First-principles data

Compound & Space group & Case & Theory & Remark & Total energy minus that of the I4̄ configuration in which 100% of pairs are unlike [meV per atom] \\
\hline
NaLiB₂O₄ & I4̄ & I-4 order with 33% unlike pairs & PBE & - & -4.411 \\
TlInTe₅ & C2 & - & PW91 & doubtful: it includes the strain energy of another functional's geometry & -1.018 \\